First-principles data

According to PBEsol, the (0001) surface of Ca3InN3 in P63/m (5.0 Å film) has an EA of 2.9 eV.
At the WC level, the (010) surface of ZrCoGe in Pnma (3.9 Å film) (remark: doubtful: it includes the strain energy of another functional's geometry) shows a surface energy of 2.3 J/m^2.
At the PBEsol level, N1 Zr4 in Cmce, orthorhombic shows a V/N of 19 Å³ per atom.
At the optB88-vdW level, a (11-20)-oriented Al3 Co1 Ni1 Rh1 surface in P3m1, trigonal (6.1 Å slab) shows a vacuum work function of 4.8 eV.
At the PBEsol level, the point defect Li_{Sn} in O4 Sn2 Ti1 in P42/mbc, tetragonal (1-in-8 replacement) shows an energy of substitution of -0.8 eV.
At the HSE06 level, Sn substituting for Ga (9-fold site) in CaAg6Ga4 in P-6m2 (1 in 12) shows an electronic DOS in a window of about ±0.4 eV centered on the Fermi energy of 0.311 states/eV per atom.
According to optB88-vdW, the point defect Zn_{Co} in Co8 Rh1 S8 in I4/mmm, tetragonal (1-in-16 replacement) has an electronic DOS in a window of about ±0.4 eV centered on the Fermi energy of 0.484 states/eV per atom.
According to r2SCAN-L, Cs1 Te1 Tl1 in P3m1, trigonal has a theoretical maximum bandgap in the neighbourhood of the Fermi energy of 1.770 eV and a theoretical electronic gap between occupied and empty levels of 1.770 eV.
According to HSE06, a (010)-oriented Ca2 Sr1 Te3 surface in Immm, orthorhombic (9.6 Å slab) has a theoretical min. direct gap of 2.630 eV.
At the r2SCAN+D3(BJ)-ATM level, a (010)-oriented wolframite-type magnesium molybdate surface (17.1 Å slab) shows an ionization potential of 7.1 eV.
According to PBEsol, a (100)-oriented Al1 As2 Ga1 surface in Imm2, orthorhombic (9.3 Å slab) has a surface energy of 0.6 J/m^2.
At the r2SCAN-L level, a neutral Pt vacancy in W2Ir5Pt in Amm2 (32-atom cell) shows an electronic DOS in a window of about ±0.4 eV centered on the Fermi energy of 0.632 states/eV per atom.
At the HSE06+D3 level, a free-standing 2D crystal of Ga1 In5 Se5 Te1 in Cm, monoclinic (2L) shows a theoretical min. direct gap of 1.772 eV.
At the HSE06 level, the point defect Pd_{Li} (3-fold site) in anticotunnite lithium oxide (6.25% Pd substitution) (remark: doubtful) shows a theoretical maximum bandgap in the neighbourhood of the Fermi energy of 2.834 eV. Experimentally, undoped Li2O (Fm-3m) has a band gap of 8.0 eV (single crystal).
At the PET-OMat-S (machine-learned potential) level, Ag2 Cd2 Pt1 in Cm, monoclinic shows a V/N of 18 Å³ per atom.
At the MACE-MPA-0 (machine-learned potential) level, the neutral point defect V_{O} (site 1 of 3) in Ga1 O3 Y1 in C2/c, monoclinic (pure-element reservoirs, 40-atom supercell) shows an E_f of 5.4 eV.
At the HSE06 level, a neutral F interstitial in CaCuO2 in P4/mmm (32-atom cell, from the pure elements) (remark: doubtful: it includes the strain energy of another functional's geometry) shows an E_f of -1.0 eV.
At the r2SCAN level, the (11-20) surface of Zr2AlC in R-3m (9.9 Å film) shows an electronic DOS in a window of about ±0.2 eV centered on the Fermi energy of 0.660 states/eV per atom.
According to PBEsol, the neutral point defect N_{i} in Hf1 N4 Nb2 V1 in P3m1, trigonal (pure-element reservoirs, 32-atom supercell) has an E_f of 4.2 eV.
At the HSE06 level, the (001) surface plane of InNbO4 (indium niobate) in C2/m, monoclinic (13.3 Å slab) shows an average distance from each atom to its closest neighbor of 1.919 angstrom, a slab thickness between the outermost nuclei of 13.40 angstrom and a separation of the closest pair of atoms of 1.682 angstrom.
According to r2SCAN, Ni4 Pt8 Ta3 V1 in I222, orthorhombic has an electronic DOS in a window of about ±0.4 eV centered on the Fermi energy of 0.575 states/eV per atom, a spin polarisation of the electronic states near the Fermi level of 18.42 %, a max. atomic spin moment ms of 1.351 Bohr magnetons and a mixing energy relative to TaPt2Ni and VPt2Ni in the I-4m2 structure of 0.097 meV/atom.
At the r2SCAN level, the point defect Ni_{V} in Mg1 O3 V1 in Cmcm, orthorhombic (16.7% Ni substitution) (remark: doubtful) shows a max. atomic spin moment ms of 1.856 Bohr magnetons.
At the PBEsol level, Al3 Co2 Cu1 in P4/mmm, tetragonal (remark: doubtful: the average over energy may be far from the value at the Fermi level itself, and can even change the other way) shows an electronic DOS in a window of about ±0.4 eV centered on the Fermi energy of 0.414 states/eV per atom.
According to r2SCAN, a neutral C vacancy (next to 4 Si) in MoSi2C3 in P63mc (48-atom cell, from the pure elements) has an E_f of 2.5 eV.